At the BEEF-vdW level, Sr2ZnGa3Al4 in P-4m2 shows a density of states within about 0.4 eV of the Fermi energy of 0.258 states/eV per atom.
According to MACE-MPA-0 (machine-learned potential), As incorporated on the Te sublattice (As(Te)) (site 4 of 4) in hexagonal TaV3Te8 in P-6m2 (1 in every 24 substituted) (remark: doubtful: it includes the strain energy of another functional's geometry) has a substitution energy of 0.3 eV.
At the LAK level, a neutral Cd interstitial in Cd2HgO3 in Cm (30-atom cell) shows a calculated largest E_g near the Fermi energy of 0.853 eV and a calculated ε(lowest unoccupied) − ε(highest occupied) of 0.853 eV.
According to r²SCAN, neutral Sb on the Ge site (SbGe) (6-fold site) in monoclinic GeBiSbTe4 in P2 (28-atom supercell) has an average outward displacement of the defect's nearest neighbors of 0.044 Å and a largest displacement magnitude among host-lattice atoms of 0.211 Å.
At the HSEsol level, the (010) surface plane of orthorhombic CaMg5Cu2 in Immm (8.2 Å thick layer) shows a workfunction of 3.3 eV.
According to PBEsol, the (100) surface plane of monoclinic LaAu6 in C2/c (7.7 Å thick layer) (remark: doubtful) has a density of states within about 0.2 eV of the Fermi energy of 0.286 states/eV per atom.
According to PBEsol, the (001) surface plane of orthorhombic CoPt5Ni6 in Immm (16.8 Å thick layer) has a workfunction of 5.4 eV.
At the r2SCAN+D3(BJ) level, Al substituting for Ga in beta-GaS in P63/mmc (1 in 16) shows a substitution energy of -0.5 eV.
At the PBEsol level, the (100) surface of Au3Cu in I4/mmm (7.9 Å film) shows a workfunction of 5.0 eV.
According to MACE-MPA-0+D3(BJ) (machine-learned potential), monoclinic Ge3AsP2 in C2/m has a formation enthalpy of 0.0 eV/atom.
According to HSE06, neutral Ca on the La site (CaLa) (site 1 of 2) in tetragonal CaLa5S8 in I-4 (28-atom supercell) has a density of states within about 0.4 eV of the Fermi energy of 0.333 states/eV per atom.
According to vdW-DF-cx, Cu incorporated on the Ni sublattice (CuNi) in tetragonal NbNi2Si2 in I4/mmm (1 in every 10 substituted) (remark: doubtful: it includes the strain energy of another functional's geometry) has a substitution energy of 0.8 eV.